Simulation summary

crystal & symmetry & system & method & remark & result & experiment \\
\hline
W$_{2}$AgCuAl$_{8}$ & P312 & - & r2SCAN & - & cell length a 4.959 Å; cell parameter along the c axis 8.547 Å & - \\
Mg$_{2}$Ir$_{3}$Zn$_{3}$ & Amm2 & neutral Ir vacancy (site 1 of 2), supercell of 24 atoms & HSE06 & - & electronic density of states near the Fermi level (within about 0.4 eV) 0.294 states/eV per atom & - \\
PdSnF$_{6}$ & P$\bar{3}$1c & - & r2SCAN & - & cell length a 5.094 Å; cell parameter along the c axis 9.901 Å & - \\
Ta2WN3 & P3 & Ti substituting for W, 1 in 6 & r2SCAN & - & electronic density of states near the Fermi level (within about 0.4 eV) 0.314 states/eV per atom & - \\
BaSrGe$_{3}$ & C2/c & Bi dopant on a Ge site (site 2 of 3), 1-in-18 replacement & GAM & doubtful: it includes the strain energy of another functional's geometry & energy of substitution -0.08 eV & - \\
LaYCo$_{2}$ & Amm2 & (010) slab, slab thickness = 4.0 Å & HSE06 & - & highest spin moment of any atom 1.988 Bohr magnetons & - \\
Al$_{5}$P$_{3}$Sb$_{2}$ & Imm2 & (100) slab, slab thickness = 4.1 Å & r2SCAN & - & surface energy σ 0.63 J m-2 & - \\
Ag$_{4}$Tl$_{4}$S$_{6}$TeSe & P1 & - & PET-MAD-S 1.6 (machine-learned potential) & - & shear modulus (VRH average) 12.26 GPa; E$_{VRH}$ 33.89 GPa; max. Γ phonon freq. (computed cell) 282.3 cm^-1; formation energy referenced to the C2 phases of Ag$_{2}$Tl$_{2}$S$_{3}$Se and Ag$_{2}$Tl$_{2}$S$_{3}$Te 1.266 meV atom⁻¹; Poisson's ratio (Hill) 0.382; longitudinal acoustic velocity (polycrystalline average) 3.186 km s⁻¹ & - \\
WTiV$_{2}$O$_{8}$ & Cmmm & Fe dopant on a vanadium site, 1-in-4 replacement & r2SCAN+rVV10 & - & electronic density of states near the Fermi level (within about 0.4 eV) 0.312 states/eV per atom; spin polarization near E$_{F}$ 24.38 %; net spin magnetization integrated over the cell 10.48 Bohr magnetons; highest spin moment of any atom 3.929 Bohr magnetons & - \\
zinc orthosilicate phase II & - & Rh dopant on a Si site, 1-in-6 replacement & LC-ωPBE & - & computed largest energy gap near the Fermi level 8.084 eV; computed HOMO-LUMO gap 8.084 eV; net spin magnetization integrated over the cell 1 Bohr magnetons; highest spin moment of any atom 0.567 Bohr magnetons & undoped Zn2SiO4 (willemite, R-3): band gap 5.4 eV \\
HgZnTe2 & P1 & - & TM & - & computed largest energy gap near the Fermi level 0.302 eV; computed HOMO-LUMO gap 0.302 eV & - \\
Cs2CdTiO4 & I-4 & - & HSE06 & - & median energy of optical transitions 10.00 eV & - \\
LaAuN & P4/nmm & (100) slab, slab thickness = 9.1 Å & HSE06 & doubtful: it includes the strain energy of another functional's geometry & surface energy σ 1.24 J m-2 & - \\
Hf$_{4}$O & R$\bar{3}$ & neutral Hf vacancy (13-fold site), 30-atom simulation cell, O-rich chemical potentials & HSE06 & doubtful: it includes the strain energy of another functional's geometry & formation energy 1.86 eV & - \\
ZrTiGe$_{4}$ & F222 & - & r2SCAN & - & average volume per atom 17.0 Å³/atom & - \\
SiSn & F$\bar{4}$3m & Sb dopant on a Sn site, 1-in-16 replacement & vdW-DF-cx & doubtful: it includes the strain energy of another functional's geometry & energy of substitution 0.89 eV & - \\
Mg3Ni2O6 & I4/mmm & - & r2SCAN & - & electronic density of states near the Fermi level (within about 0.4 eV) 0.207 states/eV per atom; spin polarization near E$_{F}$ 43.72 %; highest spin moment of any atom 0.780 Bohr magnetons & - \\
Sr3Ta2O8 & R-3m & neutral Sr vacancy (4-fold site), 52-atom cell & GAM & doubtful: the cell's symmetry or starting geometry may have kept it from a lower structure & highest spin moment of any atom 0.393 Bohr magnetons & - \\
Mg2CdHgTe4 & P3m1 & (11-20) surface, 6.9 Å film & r2SCAN & - & VBM depth below vacuum 5.69 eV & - \\
Sc$_{4}$BBr$_{3}$Cl$_{2}$ & C2/m & (010) slab, slab thickness = 3.6 Å & r2SCAN & - & electron affinity 2.72 eV & - \\
Mo$_{3}$Ag & Cmmm & (010) slab, slab thickness = 6.5 Å & r2SCAN & - & electronic density of states near the Fermi level (within about 0.2 eV) 0.857 states/eV per atom & - \\
BaMgAsF & P4/nmm & (100) surface, 13.1 Å film & r2SCAN+SOC & - & VBM depth below vacuum 3.88 eV & - \\
LaScTl2Se4 & P2/m & - & OFR2 & - & computed largest energy gap near the Fermi level 1.079 eV; computed HOMO-LUMO gap 1.079 eV & - \\
LaRhSn$_{2}$ & C2/m & - & PBEsol & - & electronic density of states near the Fermi level (within about 0.4 eV) 0.497 states/eV per atom & - \\